Calculations on a Zn atom (bonded to 5 O at 1.95 to 2.31 Å) in amorphous InGaZnO₄ cooled from the melt at 270 K/ps (sample 7, generated by quenching, no defect introduced) with r²SCAN with semicore states (remark: such values missed their lab check; a learned potential made the glass) yield a ⁶⁷Zn C_Q of -14.4 MHz.